First-principles data

wurtzite AlN, aluminum-site boron paired with nitrogen-site sulfur (B_{Al}–S_{N}), lowest-energy structure taken separately for each charge by DFT-HSE06 (remark: not checked against measurements) -> change in formation energy at a hydrostatic volume change of -1.5% (charge +1, Fermi level at the valence band top) 38 meV, change in formation energy at a hydrostatic volume change of +1.5% (charge +1, Fermi level at the valence band top) -38 meV, change in formation energy at -2% biaxial strain in the (001) plane (charge +1, Fermi level at the valence band top) -76 meV, change in formation energy at +2% biaxial strain in the (001) plane (charge +1, Fermi level at the valence band top) 72 meV, change in formation energy at -1% strain under uniaxial stress along [100] in the most favourable orientation (charge +1, Fermi level at the valence band top) -58 meV, change in formation energy at +1% strain under uniaxial stress along [100] in the most favourable orientation (charge +1, Fermi level at the valence band top) -3 meV
the intermediate in the aqueous cleavage of the Si-N bond of SiF3-NHSiH3 (a cluster model of silicon nitride) by OH⁻, no further explicit waters, etchant at 1 mol/L, associative path; at this point: adduct by B3LYP-D4/C-PCM -> Si-N distance (bond to the leaving group) 1.728 Å, Si-O distance (new bond) 1.678 Å, angle between the new bond and the bond to the leaving group 125 degrees
polar Pca2₁ phase of ZrO2 with 6.25 cat.% La and compensating vacancies on 1.56% of O sites, (001) layer under equibiaxial strain of +2%, one Zr30La2O63 special quasi-random cell, domain-wall-free switching through Pbcm with oxygen displaced across the cation layers by DFT-r2SCAN (remark: not checked against measurements) -> switching barrier 152.1 meV per formula unit, energy of the reversed state relative to the start, with the dopants left in place 6.9 meV per formula unit, spontaneous polarization (half the charge switched along c) 71.4 μC/cm²
one additional Ir atom in an sp²-bonded amorphous BN network, mean of per-cell minimum-energy sites by r2SCAN+rVV10 on r2SCAN geometries (remark: not checked against measurements; the glass is a bond-switching model; the guest binds to a flaw of the glass in some cells; an electronic state is unsure) -> transition level above valence band (+2/+1) 0.10 eV
hafnium boride HfB2 (space group P6/mmm), Be impurity, chemical-potential range limited by precipitation of the pure elements or by vacancies forming spontaneously, without other compounds as competing phases by RPBE on r2SCAN geometries (remark: not checked against measurements; may not be converged with the cell's size; this route is in doubt) -> equilibrium activation energy of diffusion as an interstitial, from its most stable site (Hf-rich) 8.46 eV, equilibrium activation energy of diffusion as an interstitial, from its most stable site (B-rich) 7.00 eV
Ni(CH2CHCH2)(CH2CCH2) on Ni-terminated δ-Ni2Si(100) (b < a < c setting) with 8.6 SiCl nm⁻² preadsorbed, supercell area of 1.05 nm² by optB88-vdW//rev-vdW-DF2 (remark: the same calculation in rev-vdW-DF2 missed its lab check on clean surfaces; the surface itself rearranges; the layer rearranges into a lower form than its reference; an adsorbed state may be short-lived) -> formation energy (against Ni(s), CH4(g) and H2(g)) 8.04 eV
rhombohedral TiBaO3, titanium-site molybdenum (Mo_{Ti}) by r2SCAN with HSE06 band edges (remark: a charge may not be stable) -> zero phonon line (hole capture at charge +1) 2.71 eV, relaxation energy (hole capture at charge +1) 0.90 eV, mean phonon energy (hole capture at charge +1) 75 meV, lower bound on the Huang Rhys factor (hole capture at charge +1) 12.0, classical barrier to nonradiative capture (hole capture at charge +1) 0.92 eV, emission width at 300 K (hole capture at charge +1) 0.64 eV
amorphous indium gallium zinc oxide with an atomic ratio of In:Ga:Zn = 2:1:1, O atom (bonded to 3 In and 1 Zn; 3.01 Å from the defect) at interstitial H (charge -1; as H on metal; nearest metals In at 1.8 Å, In at 1.9 Å, Zn at 2.7 Å, Zn at 3.0 Å and In at 3.2 Å) by HSE06 on r2SCAN geometries (remark: such values missed their lab check; a learned potential made the glass; usually not the lowest form at this charge) -> quadrupole coupling C_Q of ¹⁷O -2.76 MHz
TiO2:Sc,P (rutile, 1 Sc_Ti + 1 P_Ti in 16 f.u.), lowest-total-energy arrangement found, relaxed lattice and positions, Fmm2 by r2SCAN+rVV10 (remark: not checked against measurements) -> largest displacement of O from its ideal site 0.23 Å
H-free amorphous silicon oxycarbide with 9 at.% C (Si42C10O64 model), reaction Si-C + H2S → Si-SH + H-C of one molecule with one Si-C bond, minimum over the sampled bonds of this type by r2SCAN+rVV10 (remark: barely checked against measurements; the glass is a bond-switching model; probably about 0.2 eV too low, to judge by coupled cluster on molecules) -> transition-state energy (relative to the free gas and the empty glass) 1.52 eV
H-decorated V_O near the interface of amorphous Al2O3 on SnO(001), z = 1.1 Å into amorphous Al2O3, with z = 0 at interface 1 by TASK (remark: one site in one model; a metastable level in HSE06; the same calculation in HSE06 missed its lab check) -> transition level above valence band of SnO (0/-1) 0.26 eV
amorphous In-Ga-O with In:Ga = 3:1, In atom (bonded to 5 O; 3.26 Å from the defect) at an O vacancy (charge 0; the missing O was bonded to 4 In; nearest metals In at 1.7 Å, In at 2.2 Å, In at 2.4 Å, In at 2.8 Å and In at 3.3 Å) by LAK on r2SCAN geometries (remark: such values missed their lab check, which had only other elements; a learned potential made the glass; it may ionize in a larger cell) -> quadrupole coupling C_Q of ¹¹⁵In 161 MHz